Computed values

Calculations on tetragonal W3Mo4 (I4/mmm, tetragonal) with HSEsol yield a theoretical energy gap of 0.00 eV.